{"compound": "non-crystalline Si3N4 with areal densities of 4.3 F and 4.3 NH per square nanometre", "system": "reaction N-H* + MoF6 → N-MoF5* + HF, 1.16 nm² cell", "method": "r2SCAN+rVV10", "remark": "not checked against measurements; its edge-sharing tetrahedra may be unusually reactive; one patch of a glass that a learned potential made; the slab has a lower form", "ΔE, separated reactants → adsorbed products [eV]": -0.39, "ΔE_rxn (separated reactants → separated products) [eV]": 0.04, "by-product desorption energy [eV]": 0.43}
{"compound": "a-La2O3/a-HfO2 stack", "system": "O atom (bonded to 1 Hf at 2.00 Å and 3 La at 2.51 to 2.63 Å; 1.3 Å into the amorphous La2O3 from the interface) in a stack", "method": "PBEsol ΔSCF on HSE06 geometries", "remark": "atoms' shifts narrowly missed their lab check; one small model of the interface", "O 1s core-level shift with respect to the mean binding energy in the a-La2O3 interior [eV]": 0.60, "O 1s BE shift due to initial-state effects, relative to the average BE inside the a-La2O3 layer [eV]": 0.51, "final-state (relaxation) component of the O 1s chemical shift referenced to the mean peak position inside the amorphous La2O3 [eV]": 0.09}